DFT results

Task: estimate the r2SCAN+rVV10 result for monoclinic Tl2HgSbS4 in No. 5.
Answer: formation energy -0.3 eV per atom

Q: What does r2SCAN give for orthorhombic divanadium nitride (V2N) in No. 60?
A: The unscreened plasma energy of free electrons is 3.60 eV, the least unscreened plasma energy over polarisations is 2.91 eV, the lowest plasmon is 14.50 eV, the sunlight absorbed by an opaque piece is 40 %, the daylight through a 10 nm film is 17 % and the width of hyperbolic range is 0.00 eV.

Q: What does r2SCAN give for rhombohedral bismuth oxide fluoride (BiOF) in No. 166?
A: The mean Bader basin volume (Bi) is 17.8 Å³, the mean Bader basin volume (O) is 13.9 Å³ and the mean Bader basin volume (F) is 14.4 Å³.

Q: What does HSE06 give for rhombohedral Cs2NaSbF6 in No. 166?
A: The calculated band gap is 5.3 eV.